Calculations on orthorhombic Ga<sub>4</sub>CoGd (space group Cmcm, #63) with PBE+U yield a magnetization M of 0.00 μB/atom.

With PBE, we obtain for hexagonal ZnCo (space group P-6m2, #187) (ε<sub>biax</sub> = +2.25% in the (0001) plane, all other strains zero) a magnetization M of 0.69 μB/atom.

With WC, we obtain for NiAs-type CrSe (space group P6<sub>3</sub>/mmc, #194) (sheared by +5.4% between the [1-100] and [0001] axes) (remark: not the ground state) a magnetization M of 1.89 μB/atom.

With r²SCAN+rVV10, we obtain for BaMoP2O8 (space group C2/m) (+1.6% biaxial strain in the (001) plane) a magnetization M of 0.17 μB/atom.

Calculations on rutile VO<sub>2</sub> (space group P4<sub>2</sub>/mnm, #136) (collinear AFM, moments changing sign from one (110) plane to the next) with WC yield a magnetization M of 0.00 μB/atom.

With LAK, we obtain for rhombohedral MnCdO<sub>2</sub> (space group R-3m, #166) (biaxially strained by +2.25% in the (0001) plane) (remark: not the ground state) a magnetization M of 1.25 μB/atom.

With PBEsol, we obtain for tetragonal Cr<sub>2</sub>MnO<sub>4</sub> (space group I4<sub>1</sub>md, #109) (biaxially strained by +1.5% in the (100) plane) a magnetization M of 0.00 μB/atom. In experiments on unstrained Cr2MnO4 (spinel, Fd-3m), the saturation moment per atom is 0.166 μB (0 K).

With optB88-vdW, we obtain for ZnMnTe2 (space group Pmmm) (+0.75% biaxial strain in the (010) plane) a magnetization M of 0.00 μB/atom.

With revTPSS, we obtain for tetragonal TiZnNd<sub>2</sub>O<sub>6</sub> (space group P4/mmm, #123) (at 15 gigapascals) (remark: doubtful: the cells may be in different spin or electronic states, so their differences needn't come from the stated change) a magnetization M of 0.63 μB/atom.

Calculations on trigonal Sn<sub>3</sub>VS<sub>4</sub>Se<sub>4</sub> (space group P-3m1, #164) (-3% uniaxial deformation along [1-100], cell otherwise fixed) with PBE+D3(BJ) yield a magnetization M of 0.09 μB/atom.

With r2SCAN, we obtain for tetragonal Ni<sub>2</sub>FeMn (space group I-4m2, #119) (biaxially strained by +2.4% in the (001) plane) (remark: not the ground state) a magnetization M of 1.94 μB/atom.

With r2SCAN, we obtain for MnAl (space group Pm-3m) (+1.5% shear strain between [110] and [001]) a magnetization M of 1.65 μB/atom.

With PBE+U, we obtain for trigonal Sn<sub>3</sub>NiSr<sub>5</sub>O<sub>12</sub> (space group P31m, #157) a magnetization M of 0.10 μB/atom.

With PBEsol, we obtain for tetragonal Cr<sub>2</sub>O<sub>2</sub>Se (space group I4<sub>1</sub>md, #109) (at 4.5 gigapascals) a magnetization M of 0.84 μB/atom.

With r²SCAN0, we obtain for rhombohedral Ti<sub>2</sub>SrB<sub>2</sub>O<sub>7</sub> (space group R32, #155) a magnetization M of 0.17 μB/atom.

Calculations on orthorhombic Ni<sub>2</sub>Fe<sub>3</sub>Re<sub>3</sub> (space group Amm2, #38) with PBEsol yield a magnetization M of 0.44 μB/atom.

Calculations on orthorhombic Co<sub>2</sub>BaO<sub>3</sub> (space group Cmmm, #65) with r2SCAN yield a magnetization M of 0.00 μB/atom.

Calculations on tetragonal Pt<sub>6</sub>FeMn (space group P4/mmm, #123) (biaxially strained by +0.8% in the (100) plane) with PBE yield a magnetization M of 1.10 μB/atom.

With HSE06@PBE, we obtain for ReAg2Cl6 (space group R-3) (-2.4% biaxial strain in the (0001) plane) a magnetization M of 0.33 μB/atom.

Calculations on orthorhombic Ni<sub>8</sub>AuFe<sub>3</sub> (space group Pmmm, #47) with PBEsol (remark: doubtful) yield a magnetization M of 1.16 μB/atom.

Calculations on trigonal Ni<sub>2</sub>PtFe (space group P3m1, #156) with PW91 yield a magnetization M of 1.09 μB/atom.

Calculations on spinel Cr<sub>2</sub>HgS<sub>4</sub> (+1.5% uniaxial deformation along [001]) with r2SCAN yield a magnetization M of 0.86 μB/atom. In the lab, unstrained Cr2HgS4 (spinel, Fd-3m) shows a saturation moment per atom of 0.757 μB (4 K).

Calculations on cubic Ni<sub>7</sub>Cu (space group Fm-3m, #225) with PBE yield a magnetization M of 0.50 μB/atom.

Calculations on tetragonal Fe<sub>2</sub>PbF<sub>8</sub> (space group I422, #97) with r2SCAN yield a magnetization M of 0.00 μB/atom.